Computed values

| formula | symmetry | functional | remark | energy relative to the I222 ordering [meV per atom] |
|---|---|---|---|---|
| BaAlInPo₄ | P422 | HSE06 | doubtful: it includes the strain energy of another functional's geometry | 2.318 |